{"formula": "AlCuPt₂", "sg": "P4/mmm, #123", "case": "r2SCAN-relaxed structure", "xc": "r2SCAN with spin–orbit coupling + Boltzmann transport with a constant mean free path", "remark": "not checked against measurements", "transverse orbital magnetoresistance Δρ/ρ (averaged over three axes, with field times mean free path at 100 T nm) [%]": 1.4, "transverse orbital magnetoresistance Δρ/ρ (averaged over three axes, with field times mean free path at 1000 T nm) [%]": 56, "longitudinal orbital magnetoresistance Δρ/ρ (averaged over three axes, with field times mean free path at 100 T nm) [%]": 0.64, "longitudinal orbital magnetoresistance Δρ/ρ (averaged over three axes, with field times mean free path at 1000 T nm) [%]": 20}
{"formula": "PbAgLi₂", "sg": "F4̄3m, #216", "case": "r2SCAN-relaxed structure", "xc": "r2SCAN + Boltzmann transport with a constant mean free path", "remark": "not checked against measurements", "transverse orbital magnetoresistance Δρ/ρ (averaged over three axes, with field times mean free path at 100 T nm) [%]": 0.78, "transverse orbital magnetoresistance Δρ/ρ (averaged over three axes, with field times mean free path at 1000 T nm) [%]": 24, "longitudinal orbital magnetoresistance Δρ/ρ (averaged over three axes, with field times mean free path at 100 T nm) [%]": 0.86, "longitudinal orbital magnetoresistance Δρ/ρ (averaged over three axes, with field times mean free path at 1000 T nm) [%]": 19}
{"formula": "AlSrGe", "sg": "P6̄m2, #187", "case": "r2SCAN-relaxed structure", "xc": "r2SCAN with spin–orbit coupling + Boltzmann transport with a constant mean free path", "remark": "not checked against measurements; the lattice has imaginary phonons at 295 K in one or more functionals", "transverse orbital magnetoresistance Δρ/ρ (averaged over three axes, with field times mean free path at 100 T nm) [%]": 0.49, "transverse orbital magnetoresistance Δρ/ρ (averaged over three axes, with field times mean free path at 1000 T nm) [%]": 23, "longitudinal orbital magnetoresistance Δρ/ρ (averaged over three axes, with field times mean free path at 100 T nm) [%]": 0.25, "longitudinal orbital magnetoresistance Δρ/ρ (averaged over three axes, with field times mean free path at 1000 T nm) [%]": 12}
{"formula": "CaPdCd2", "sg": "Pnma", "case": "r2SCAN structure, axes c < a < b", "xc": "r2SCAN with spin–orbit coupling + Boltzmann transport with a constant mean free path", "remark": "not checked against measurements", "transverse orbital magnetoresistance Δρ/ρ (averaged over three axes, with field times mean free path at 100 T nm) [%]": 6.0, "transverse orbital magnetoresistance Δρ/ρ (averaged over three axes, with field times mean free path at 1000 T nm) [%]": 110, "longitudinal orbital magnetoresistance Δρ/ρ (averaged over three axes, with field times mean free path at 100 T nm) [%]": 1.9, "longitudinal orbital magnetoresistance Δρ/ρ (averaged over three axes, with field times mean free path at 1000 T nm) [%]": 27}